Simulation summary

According to GGA-PBEsol, Ca2Pb in No. 62 has a formation enthalpy of -0.60 eV per atom. In the lab, Ca2Pb (Pnma) shows a formation enthalpy of -51.5 kcal/mol, or -0.744 eV/atom (298 K).